Simulation summary

r2SCAN predicts that TaW (P2/m) has a density of states within about 0.2 eV of the Fermi level of 0.754 states/eV per atom.
LDA (VWN) predicts that B2 YMg (Pm-3m) has a density of states within about 0.2 eV of the Fermi level of 1.246 states/eV per atom and a mean Fermi velocity of 2.858 10⁵ m/s.
PBEsol gives In (P6/mmm) a density of states within about 0.2 eV of the Fermi level of 0.558 states/eV per atom, a mean Fermi velocity of 13.01 10⁵ m/s, an elastic constant C11 of 67.68 GPa, an elastic constant C12 of 47.76 GPa, an elastic constant C13 of 12.83 GPa and an elastic constant C33 of 94.14 GPa.
PBEsol gives cubic Laves phase ZrIr2 a density of states within about 0.2 eV of the Fermi level of 0.933 states/eV per atom.
PBE predicts that C49-titanium disilicide (+0.5% biaxial strain in the (010) plane) has a density of states within about 0.2 eV of the Fermi level of 0.275 states/eV per atom, an energy relative to the unstrained cell of 0.701 meV/atom and a mean in-plane stress, positive in tension of 1.681 GPa.
LDA (VWN) gives Co2HfSi2 (I4/mmm) (-1.2% biaxial strain in the (001) plane) a density of states within about 0.2 eV of the Fermi level of 0.455 states/eV per atom.
revPBE gives simple cubic tin (at 2 GPa) a density of states within about 0.2 eV of the Fermi level of 0.522 states/eV per atom and a mean Fermi velocity of 13.85 10⁵ m/s.
PBEsol gives rock-salt YAs (Fm-3m) (on the lattice of YP) a density of states within about 0.2 eV of the Fermi level of 0.120 states/eV per atom, a shear modulus (Hill average) of 62.97 GPa, a Young's modulus (Hill average) of 159.0 GPa, an elastic constant C11 of 275.6 GPa, an elastic constant C12 of 29.65 GPa and an elastic constant C44 of 38.82 GPa.